Calculated properties

ScPt2Ga [Cmcm] was studied in DFT (r2SCAN), where its average atomic basin volume of scandium from Bader analysis equals 10.1 Å³, its average atomic basin volume of platinum from Bader analysis equals 21.8 Å³ and its average atomic basin volume of gallium from Bader analysis equals 12.4 Å³.
Within r2SCAN+U+rVV10, TlBaMnCl5 [C2/c, No. 15] is found to have an average atomic basin volume of thallium from Bader analysis of 34.5 Å³, an average atomic basin volume of barium from Bader analysis of 27.8 Å³, an average atomic basin volume of manganese from Bader analysis of 14.3 Å³ and an average atomic basin volume of chlorine from Bader analysis of 36.9 Å³.
AgNiAuO4 [Imma, No. 74] was studied in r2SCAN+U, where its average atomic basin volume of silver from Bader analysis equals 18.9 Å³, its average atomic basin volume of nickel from Bader analysis equals 9.1 Å³, its average atomic basin volume of gold from Bader analysis equals 13.3 Å³ and its average atomic basin volume of oxygen from Bader analysis equals 11.4 Å³.
Within DFT (r2SCAN), La3Mg2Ag [P4/mmm, No. 123] is found to have an average atomic basin volume of lanthanum from Bader analysis of 30.2 Å³, an average atomic basin volume of magnesium from Bader analysis of 28.8 Å³ and an average atomic basin volume of silver from Bader analysis of 32.9 Å³.